| Crystal | Symmetry | Theory | Interband ε2 (0.5 eV) | Interband ε2 (0.75 eV) | Interband ε2 (1 eV) | Interband ε2 (1.25 eV) | Interband ε2 (1.5 eV) | Interband ε2 (2 eV) |
|---|---|---|---|---|---|---|---|---|
| SrAgAlSn2 | I-4m2 | r²SCAN | 37 | 22 | 16 | 18 | 25 | 26 |